We ran PET-OMat-S (machine-learned potential) on a neutral Vac(Ti) center in TiNi5 (F-43m) (24-atom simulation cell, Ni-rich chemical potentials) and found that its E_f is 3.3 eV.
We ran DFT-LDA on zinc-blende InP(110) surface (t_film = 6.2 Å) and found that its mean distance to the closest neighbouring atom is 2.506 angstrom, its separation of the film's two opposite outermost atomic planes is 4.572 angstrom and its shortest interatomic distance is 2.490 angstrom.
When a B(C) center in CrMoCN (P-6m2) (1 out of 8) is calculated with r2SCAN meta-GGA, the substitutional energy is 0.3 eV.
We ran DFT (PBEsol) on fcc Pb (remark: doubtful) and found that its density of states within about 0.4 eV of the Fermi energy is 0.479 states/eV per atom.
Experimentally, TiO2 (phase not stated) has an ionisation energy of 7.3 eV. When TiO2(010) surface (Pnma) (t_film = 9.4 Å) is calculated with RPBE, the ionization potential is 7.2 eV.
We ran DFT (PBE) on a slab model of the (110) surface of MgTiAgTl (thickness ~10 Å, In replacing the outermost Tl atoms) (remark: doubtful) and found that its DOS at EF is 0.783 states/eV per atom.
We ran HSE06@PBE on ordered Mg0.25Cd0.5Zn0.25Te (Cm) and found that its calculated E_gap is 1.7 eV.
When the (001) surface of In (Cmce) (7.6 Å film) is calculated with DFT (PBEsol), the mean distance to the closest neighbouring atom is 3.047 angstrom, the separation of the film's two opposite outermost atomic planes is 5.189 angstrom and the shortest interatomic distance is 3.019 angstrom.